Calculations on thermal ALD of Rh on Rh(211) from RhCp(CO)2, then NH3 (doses: 10 Pa for 2 s then 100 Pa for 10 s, with 5 s purges) with a mean-field microkinetic model on optB88-vdW//rev-vdW-DF2 (worse than guessing on published processes) (remark: this model missed its lab check; every site acts as a step edge in the model; the precursor already loosens a ligand as it lands; the model has no sink for the precursor's carbon, so any that stays limits growth; no growth of Rh, with solid C favoured; that may be false, as this functional puts deposition too far uphill; not yet steady) yield a net growth per cycle of rhodium at a deposition temperature of 200 °C of 0.0055 atoms/nm².

With a mean-field microkinetic model on RPBE//rev-vdW-DF2 (worse than guessing on published processes), we obtain for thermal RhSi ALD (first pulse: [RhCl(PF3)2]2, second pulse: SiH4, substrate: Si-terminated RhSi(011), prototype: MnP, axes: b < a < c) (doses: 10 Pa for 2 s then 100 Pa for 10 s, with 5 s purges) (remark: this model missed its lab check; growth from the precursor alone may be false; some by-products' volatility is assumed; saturation is unsure, as dense layers rebuild the surface; no growth of RhSi; that may be false, as this functional puts deposition too far uphill) a net growth per cycle of rhodium at a deposition temperature of 100 °C of 0.00 atoms/nm², a net growth per cycle of silicon at a deposition temperature of 100 °C of 0.00 atoms/nm², a net growth per cycle of rhodium at a deposition temperature of 200 °C of 0.00 atoms/nm² and a net growth per cycle of silicon at a deposition temperature of 200 °C of 0.00 atoms/nm².